Computed values

Calculations on cadmium germanium nitride in P3m1 with PBEsol yield a near-Fermi-level density of states (DOS, window half-width ≈ 0.2 eV) of 0.117 states/eV per atom.